Ga2 Se2 Te1 in I4_1md, tetragonal, biaxially strained by -4.5% in the (110) plane, cell otherwise fixed by TPSS -> energy relative to the unstrained cell 19.60 meV/atom, mean in-plane stress, positive in tension -2.469 GPa
Pt2 Rh1 Si1 in C2/m, monoclinic by DFT (LDA) (remark: doubtful: it includes the strain energy of another functional's geometry) -> energy of formation -0.57 eV per atom
Fe5 Sn1 in Cmmm, orthorhombic, cell parameters taken from Fe5Ge by DFT-PBEsol (remark: doubtful: it relaxed to a cell whose proportions differ from the given one's by over 8%) -> lowest optical phonon at the zone centre (negative if imaginary) 104.8 cm⁻¹
Al5 B1 N4 P2 in P3m1, trigonal by DFT-r2SCAN -> density of states within about 0.4 eV of the Fermi level 0.057 states/eV per atom
Nb2RuMo in C2/m by DFT-HSE06 -> density of states within about 0.2 eV of the Fermi level 0.561 states/eV per atom, mean Fermi velocity 6.508 10⁵ m/s
Ag2 Ru1 W1 in I-4m2, tetragonal by HSE12s (remark: without LO-TO splitting) -> top optical phonon 214 cm⁻¹
As4 Ga7 P2 Sb1 in R3m, rhombohedral by DFT-r2SCAN -> energy of formation -0.41 eV per atom
Ga1 H4 Na1 in F-43m, cubic by r²SCAN+D4 -> lowest optical phonon at the zone centre (negative if imaginary) -421.5 cm⁻¹, mean electronic relative permittivity 2.997, long-wavelength refractive index (mean over directions) 1.731, birefringence (extraordinary less ordinary index) 0.000